Computed values

formula & space group & system & theory & remark & substitution energy E_sub [eV] \\
\hline
YAgIn5 & P4/mmm & Cu substituting for Ag, 1 in 4 & vdW-DF & doubtful: it includes the strain energy of another functional's geometry & 0.09 \\
triclinic Pd2Cu13 & P-1, triclinic & Ag atom occupying a Pd lattice site, substituted fraction x = 1/4 & HSE06 & - & 0.89 \\
bcc wolfram & - & substitutional La atom, substituted fraction x = 1/32 & MACE-MPA-0 (machine-learned potential) & - & 4.20 \\
orthorhombic Ca3SiO & Imma, orthorhombic & K atom occupying a Ca lattice site (11-fold site), substituted fraction x = 1/18 & PBEsol & - & 2.01 \\
rhombohedral Sc4Pt2NiZn & R-3m, rhombohedral & Ta atom occupying a Sc lattice site (14-fold site), substituted fraction x = 1/16 & mBEEF & doubtful: it includes the strain energy of another functional's geometry & 1.54 \\
In3Ga5Sb8 & P3m1 & Pb substituting for Ga (site 1 of 5), 1 in 15 & PET-MAD-S 1.6+D3(BJ) (machine-learned potential) & - & 0.94 \\
rhombohedral Ag3NO3Se & R3c, rhombohedral & P atom occupying a Se lattice site, substituted fraction x = 1/4 & LDA & doubtful: it includes the strain energy of another functional's geometry & -5.76 \\
4H-barium ruthenium trioxide & - & Cs atom occupying a Ba lattice site (site 1 of 2), substituted fraction x = 1/8 & PBEsol & doubtful: two programs disagree under PBEsol & 3.30 \\
delta-Pd2Al3 & P-3m1 & Lu substituting for Pd, 1 in 12 & PBEsol & - & 3.39 \\
rhombohedral In2PbBr6 & R3, rhombohedral & Zn atom occupying an In lattice site (site 1 of 2), substituted fraction x = 1/8 & LDA & doubtful: it includes the strain energy of another functional's geometry & 0.79 \\
orthorhombic La2Cu4ZnSi3 & C222, orthorhombic & Al atom occupying a Si lattice site (4-fold site), substituted fraction x = 1/9 & MACE-MPA-0 (machine-learned potential) & - & 0.24 \\
tetragonal AgCu6 & I4/mmm, tetragonal & Zn atom occupying an Ag lattice site, substituted fraction x = 1/5 & r2SCAN+SOC & doubtful: it includes the strain energy of another functional's geometry & -0.60 \\
rhombohedral Bi6MoO12 & R-3, rhombohedral & Ge atom occupying a Bi lattice site, substituted fraction x = 1/18 & r2SCAN & - & -0.16 \\
K4MnCl6 & Im-3m & I substituting for Cl, 1 in 18 & r2SCAN & - & 0.93 \\
Cs2HfBrI5 & I4mm & Sr substituting for Cs, 1 in 8 & r2SCAN+rVV10 & - & 0.87 \\
Na2MnGeO4 & Pc & Fe substituting for Mn, 1 in 4 & HSE06 & - & 0.81 \\
tetragonal BaCaCuBiO5 & P4mm, tetragonal & Cl atom occupying an O lattice site (4-fold site), substituted fraction x = 1/20 & r2SCAN & - & 1.54 \\
RhNi2Al3 & P4/mmm & Li substituting for Ni, 1 in 8 & SevenNet-0 (machine-learned potential) & - & 0.82 \\
2H-molybdenum(IV) selenide & P63/mmc, hexagonal & Hf atom occupying a Mo lattice site, substituted fraction x = 1/8 & HSE06+D3(BJ) & doubtful: it includes the strain energy of another functional's geometry & -0.28 \\
Sc2C & P-3m1 & Pb substituting for Sc, 1 in 18 & LDA & doubtful: it includes the strain energy of another functional's geometry & 1.55 \\
triclinic LiMoS2 & P-1, triclinic & Cl atom occupying a S lattice site (site 3 of 4), substituted fraction x = 1/24 & r2SCAN+rVV10 & - & 0.96 \\
delta′-NbN & P63/mmc & Ga substituting for Nb, 1 in 24 & r2SCAN & - & 4.07 \\
tetragonal Hf4RhZn & P4/mmm, tetragonal & Nb atom occupying a Hf lattice site (13-fold site), substituted fraction x = 1/16 & OFR2 & doubtful: it includes the strain energy of another functional's geometry & 0.58 \\
orthorhombic ZrPdSi & Pnma, orthorhombic & Cd atom occupying a Pd lattice site, substituted fraction x = 1/8 & LDA & doubtful: it includes the strain energy of another functional's geometry & 2.20 \\
orthorhombic Na3NbS2Se2 & Fmm2, orthorhombic & Sb atom occupying a Se lattice site, substituted fraction x = 1/8 & HSE06 & doubtful: it includes the strain energy of another functional's geometry & 2.96 \\
TaIrSi & Pnma & Sc substituting for Ta, 1 in 8 & MACE-MPA-0 (machine-learned potential) & - & -1.15 \\
tetragonal Ti5Si4 & P41212, tetragonal & Al atom occupying a Si lattice site (site 2 of 2), substituted fraction x = 1/16 & MACE-MPA-0 (machine-learned potential) & - & 1.15 \\
Sc2HfP2 & P4/mbm & Se substituting for P, 1 in 16 & r2SCAN+D3(BJ) & - & 0.18 \\
rhombohedral ScFe6Ge4 & R-3m, rhombohedral & Si atom occupying a Ge lattice site (10-fold site), substituted fraction x = 1/16 & r2SCAN & not the ground state & -0.38 \\
trigonal niobium(II) sulfide & P-3m1, trigonal & Sn atom occupying a Nb lattice site, substituted fraction x = 1/18 & PBEsol & - & 3.47 \\
triclinic Cd4Hg3S6Se & P1, triclinic & Sb atom occupying a S lattice site (site 6 of 6), substituted fraction x = 1/12 & PBEsol & - & 1.90 \\
monoclinic Cd2Hg3Se3Te2 & Cm, monoclinic & Cl atom occupying a Se lattice site (site 3 of 3), substituted fraction x = 1/9 & PBEsol & doubtful & -0.29 \\